Computed values

| crystal | case | functional | remark | nuclear quadrupole coupling constant C_Q of ⁶⁷Zn [MHz] | asymmetry parameter of the nuclear quadrupole interaction |
|---|---|---|---|---|---|
| amorphous ternary oxide containing gallium and zinc in a mole ratio of 1 to 5 | Zn atom (bonded to 4 O; 3.75 Å from the defect) at interstitial H (charge -1; as a hydroxyl; nearest metals Zn at 2.3 Å, Zn at 2.3 Å, Ga at 2.4 Å, Zn at 2.4 Å and Zn at 2.6 Å) | DFT-r2SCAN | such values missed their lab check; a learned potential made the glass; it may ionize in a larger cell; metals trap two of the electrons, and in HSE06 such forms are almost never as stable as charge +1; the sign means little, as η is near 1 | 28.8 | 0.98 |